## V5Cr4Ni (P4/mmm)
DFT-PBEsol results
E_form: -0.09 eV per atom

## Mg4ZrNb3N8 (R-3m), W substituting for Nb, 1 in 6
DFT-r2SCAN results
lattice parameter along the a axis: 6.161 angstrom
unit cell dimension c: 15.47 angstrom
average distance from the dopant site to its 6 nearest neighbors: 2.151 angstrom
volume change per atom: -0.722 %

## AlAuS2 (P42/m), Va(Al)^{0} defect, supercell of 32 atoms
r2SCAN+D3(BJ)-ATM results
net spin magnetisation per cell: 3 μB
maximum spin magnetic moment on a single atom: 0.396 μB

## AlMoN2(11-20) slab (P3m1), t_film = 7.5 Å
DFT-PBEsol results
density of states within about 0.2 eV of the Fermi energy: 0.215 states/eV per atom

## AlTi3C2 MAX phase, Ge(C) defect, on 1 of 16 sublattice sites
DFT-r2SCAN results
substitution energy E_sub: 4.18 eV

## TlBa2PCl2(11-20) slab (P-6m2), t_film = 6.6 Å
DFT-PBEsol results
ionisation energy: 2.76 eV

## In2CdO4 (I41/amd), Ni(Cd) defect, on 1 of 4 sublattice sites
DFT-r2SCAN results
remark: doubtful: the run may have ended in a false, metastable or unconverged electronic or spin state
net spin magnetisation per cell: 2.074 μB
maximum spin magnetic moment on a single atom: 1.683 μB

## BiO2 (P-1)
DFT-r2SCAN results
lattice parameter along the a axis: 5.164 angstrom
b-axis lattice constant: 5.605 angstrom
unit cell dimension c: 6.726 angstrom

## ZnCa2NSb (P4/mmm), Va(N)^{0} defect, 30-atom cell, chemical potentials of the pure elements
PET-MAD-S 1.6 (machine-learned potential) results
formation energy: 1.31 eV

## Mn2WTa3 (P4/mmm)
r2SCAN+rVV10 results
V/N: 15.0 Å³ per atom

## Sn3Zr2S5Se5 (P3m1), As(Se) defect (site 5 of 5), on 1 of 15 sublattice sites
r2SCAN+D3(BJ)-ATM results
remark: doubtful: it includes the strain energy of another functional's geometry
substitution energy E_sub: 2.44 eV

## In3NAsSb (Cm), neutral In vacancy (site 2 of 3), 36-atom cell, from the pure elements
DFT-PBEsol results
formation energy: 1.54 eV